First-principles data

Compound, Case, Functional, Remark, "Total energy difference, heaped or upright configuration minus flat-lying configuration [eV]"
Ni_6 cluster on monolayer MoTe2, no reaction with the surface, rev-vdW-DF2, the same calculation in r2SCAN+rVV10 missed its lab check; an atom lies within the surface; rests on an intact structure that is metastable against reacting with the surface; the flat form isn't level, -0.91